First-principles data

DD-RSH-CAM gives W(Ga) in CuAu-I Ga₀.₅Al₀.₅As (alloy with ordered site occupancies) a d_min(W–As), q = +1 of 2.46 Å, an off-center displacement of W (charge state +1) of 0.02 Å, a d_min(W–As), q = 0 of 2.44 Å, an off-center displacement of W (charge state 0) of 0.03 Å, a d_min(W–As), q = -1 of 2.43 Å and an off-center displacement of W (charge state -1) of 0.02 Å.
r2SCAN+rVV10 predicts that W(As) in arsenic triselenide (C2/m, monoclinic) (Wyckoff position 4i, 6-fold coordinated by Se, average bond length 2.68 Å) (remark: this charge state isn't settled) has a d_min(W–As), q = -1 of 2.58 Å, an off-center displacement of W (charge state -1) of 0.56 Å, a d_min(W–As), q = -3 of 2.41 Å and an off-center displacement of W (charge state -3) of 0.49 Å.